{"compound": "amorphous form of InGaZnO₄", "system": "In atom (with a share of the trapped electrons; neighbours O at 2.08, 2.13 and 2.15 Å; nearest metal Ga at 2.66 Å; 4.68 Å from the defect) at interstitial H (charge -1; as a hydroxyl; nearest metals Zn at 2.4 Å, Zn at 2.4 Å, Zn at 2.5 Å, In at 2.7 Å and Ga at 2.8 Å)", "method": "r2SCAN", "remark": "not checked against measurements; a learned potential made the glass; metals trap two of the electrons, and in HSE06 such forms are almost never as stable as charge +1; includes a lasting rearrangement of the glass; without the cell's charged background, about 0.2 eV higher per unit of positive charge; with the core hole its sign may differ", "initial-state In 1s binding-energy shift (relative to its element's mean in the defect-free film) [eV]": 0.18, "initial-state In 1s binding-energy shift (relative to the same atom without the defect) [eV]": 0.53}
{"compound": "amorphous oxide of In and Zn in the atomic ratio 5:1", "system": "In atom (bonded to 6 O; 2.92 Å from the defect) at interstitial H (charge +1; as a hydroxyl; nearest metals Zn at 2.2 Å, In at 2.5 Å, In at 2.5 Å, Zn at 2.7 Å and In at 2.8 Å)", "method": "r2SCAN", "remark": "not checked against measurements; a learned potential made the glass; without the cell's charged background, about 0.2 eV higher per unit of positive charge; with the core hole its sign may differ", "initial-state In 1s binding-energy shift (relative to its element's mean in the defect-free film) [eV]": 0.11, "initial-state In 1s binding-energy shift (relative to the same atom without the defect) [eV]": 0.11}